Simulation summary

Within LDA, wurtzite ZnO with 16.7% Mg on the cation sublattice (ε = -1% (biaxial), (0001) film, Zn40Mg8O48 SQS supercell, collective wurtzite-to-wurtzite inversion via the layered-hexagonal geometry) (remark: the same calculation in r2SCAN+rVV10 missed its lab check; real films switch at far lower fields) is found to have an Ec (intrinsic, max. path slope, forward) of 33.6 MV/cm and an ideal coercive field from the steepest point of the switching energy profile, backward of 33.4 MV/cm.
Within r2SCAN, polar orthorhombic (Pca21) ZrO2 with Sc on 6.25% of the cation sites and compensating vacancies on 1.56% of the O sites ((111) film, -1% biaxial strain, Zr30Sc2O63 SQS cell, homogeneous polarization switching via Pbcm with O crossing the cation planes) (remark: the same calculation in r2SCAN+rVV10 missed its lab check; real films switch at far lower fields) is found to have an Ec (intrinsic, max. path slope, forward) of 15.3 MV/cm and an ideal coercive field from the steepest point of the switching energy profile, backward of 14.7 MV/cm.
Within LDA, gallium- and scandium-doped Pca2_1 ZrO2 with the two dopants on 3.12% and 3.12% of the cation sites respectively and 1.56% of the O sites vacant for charge compensation (all stresses relaxed to zero, one SQS model Zr30GaScO63, homogeneous (not domain-wall) switching with polar and spacer layers swapped) (remark: the same calculation in r2SCAN+rVV10 missed its lab check; real films switch at far lower fields) is found to have an Ec (intrinsic, max. path slope, forward) of 9.1 MV/cm and an ideal coercive field from the steepest point of the switching energy profile, backward of 6.4 MV/cm.
gadolinium- and scandium-doped Pca2_1 HfO2 with the two dopants on 6.25% and 6.25% of the cation sites respectively and 3.12% of the O sites vacant for charge compensation (zero external stress, single Hf28Gd2Sc2O62 SQS cell, concerted ferroelectric switching by O migration across the cation layers via Pbcm) was studied in r2SCAN+rVV10 (remark: this method missed its lab check; real films switch at far lower fields), where its Ec (intrinsic, max. path slope, forward) equals 20.0 MV/cm and its ideal coercive field from the steepest point of the switching energy profile, backward equals 21.5 MV/cm.
Within PBEsol, polar orthorhombic (Pca21) Hf0.5Zr0.5O2 with La on 6.25% of the cation sites and compensating vacancies on 1.56% of the O sites ((111) film at -2% biaxial strain, one quasi-random Hf15Zr15La2O63 cell, uniform polarization reversal with oxygen crossing the cation planes, through Pbcm) (remark: the same calculation in r2SCAN+rVV10 missed its lab check; real films switch at far lower fields) is found to have an Ec (intrinsic, max. path slope, forward) of 14.9 MV/cm and an ideal coercive field from the steepest point of the switching energy profile, backward of 15.1 MV/cm.
Within LDA, AlN (wurtzite), Sc content 41.7% of all cation sites, Sc in alternate (0001) layers only (mechanically free, Al28Sc20N48 cell, homogeneous polarity inversion along the layered hexagonal pathway) (remark: the same calculation in r2SCAN+rVV10 missed its lab check; real films switch at far lower fields) is found to have an Ec (intrinsic, max. path slope, forward) of 8.5 MV/cm and an ideal coercive field from the steepest point of the switching energy profile, backward of 8.5 MV/cm.
polar orthorhombic (Pca21) ZrO2 with Co on 6.25% of the cation sites and compensating vacancies on 3.12% of the O sites (all stresses relaxed to zero, one SQS model Zr30Co2O62, homogeneous (not domain-wall) switching with polar and spacer layers swapped) was studied in r2SCAN (remark: the same calculation in r2SCAN+rVV10 missed its lab check; real films switch at far lower fields), where its Ec (intrinsic, max. path slope, forward) equals 7.7 MV/cm and its ideal coercive field from the steepest point of the switching energy profile, backward equals 2.5 MV/cm.
Within PBEsol, polar orthorhombic (Pca21) ZrO2 with Y on 6.25% of the cation sites and compensating vacancies on 1.56% of the O sites (ε = -1% (biaxial), (111) film, Zr30Y2O63 SQS supercell, uniform P reversal, spacer and polar layers trading places) (remark: the same calculation in r2SCAN+rVV10 missed its lab check; real films switch at far lower fields) is found to have an Ec (intrinsic, max. path slope, forward) of 7.1 MV/cm and an ideal coercive field from the steepest point of the switching energy profile, backward of 5.1 MV/cm.
polar orthorhombic (Pca21) HfO2 with Mg on 3.12% of the cation sites and compensating vacancies on 1.56% of the O sites (ε = +3% (biaxial), (111) film, Hf31MgO63 SQS supercell, uniform P reversal, spacer and polar layers trading places) was studied in r2SCAN+rVV10 (remark: this method missed its lab check; another path to the same state is lower; real films switch at far lower fields), where its Ec (intrinsic, max. path slope, forward) equals 11.1 MV/cm and its ideal coercive field from the steepest point of the switching energy profile, backward equals 9.6 MV/cm.
Within r2SCAN+rVV10, polar Pca2₁ orthorhombic HfO2 ((011) film, -2% biaxial strain, homogeneous switching via the tetragonal phase) (remark: this method missed its lab check; real films switch at far lower fields) is found to have an Ec (intrinsic, max. path slope, forward) of 19.0 MV/cm and an ideal coercive field from the steepest point of the switching energy profile, backward of 19.0 MV/cm.
polar Pca2₁ orthorhombic Hf0.5Zr0.5O2 (ε = -1% (biaxial), (001) film, Hf16Zr16O64 SQS supercell, uniform P reversal, spacer and polar layers trading places) was studied in PBEsol (remark: the same calculation in r2SCAN+rVV10 missed its lab check; real films switch at far lower fields), where its Ec (intrinsic, max. path slope, forward) equals 15.2 MV/cm and its ideal coercive field from the steepest point of the switching energy profile, backward equals 15.1 MV/cm.
Within r2SCAN, wurtzite Al0.75Sc0.25N with 8.33% Ga on the cation sublattice (ε = +3% (biaxial), (0001) film, Al32Sc12Ga4N48 SQS supercell, collective wurtzite-to-wurtzite inversion via the layered-hexagonal geometry) (remark: the same calculation in r2SCAN+rVV10 missed its lab check; real films switch at far lower fields) is found to have an Ec (intrinsic, max. path slope, forward) of 16.2 MV/cm and an ideal coercive field from the steepest point of the switching energy profile, backward of 15.5 MV/cm.
Within r2SCAN+rVV10, Nb,N-codoped polar orthorhombic HfO2 (Pca2₁) with Nb on 3.12% of cation sites and N on 1.56% of anion sites (zero pressure, single Hf31NbO63N SQS realization, uniform (no nucleation or domain walls) switching through the tetragonal phase) (remark: this method missed its lab check; real films switch at far lower fields) is found to have an Ec (intrinsic, max. path slope, forward) of 18.6 MV/cm and an ideal coercive field from the steepest point of the switching energy profile, backward of 20.7 MV/cm.
polar orthorhombic (Pca21) HfO2 with Sc on 12.5% of the cation sites and Nb on 12.5% of the cation sites (all stresses relaxed to zero, one SQS model Hf24Sc4Nb4O64, homogeneous (not domain-wall) switching with polar and spacer layers swapped) was studied in r2SCAN+rVV10 (remark: this method missed its lab check; real films switch at far lower fields), where its Ec (intrinsic, max. path slope, forward) equals 14.3 MV/cm and its ideal coercive field from the steepest point of the switching energy profile, backward equals 13.5 MV/cm.
wurtzite AlN with Sc on 8.33% of the cation sites ((0001) film at +2% biaxial strain, one quasi-random Al44Sc4N48 cell, uniform polarization reversal through the layered hexagonal structure) was studied in LDA (remark: the same calculation in r2SCAN+rVV10 missed its lab check; real films switch at far lower fields), where its Ec (intrinsic, max. path slope, forward) equals 22.3 MV/cm and its ideal coercive field from the steepest point of the switching energy profile, backward equals 22.4 MV/cm.
wurtzite Al0.67Sc0.33N with 12.5% Gd on the cation sublattice (zero stress, single Al26Sc16Gd6N48 SQS, homogeneous polarization switching via the nonpolar h-BN-like phase) was studied in LDA (remark: the same calculation in r2SCAN+rVV10 missed its lab check; real films switch at far lower fields), where its Ec (intrinsic, max. path slope, forward) equals 10.2 MV/cm and its ideal coercive field from the steepest point of the switching energy profile, backward equals 9.4 MV/cm.